Simulation summary

compound & system & functional & remark & segregation energy from a substitutional site in bulk Al3Sc (negative if bound) (most stable site) [eV] \\
\hline
Al3Sc(111)/O-terminated α-quartz SiO2(0001) coincidence interface with Cu substituted on Sc sites & one solute atom per 0.87 nm², matched at 3:4 surface cells, rotated by 30°, SiO2 strained by 1.7% and 1.7% & r²SCAN & not checked against measurements; an idealized interface, with no sites tried inside the SiO2; the partner has distorted; a lower structure may exist; the solute relaxes over 1 Å off that site & -1.03 \\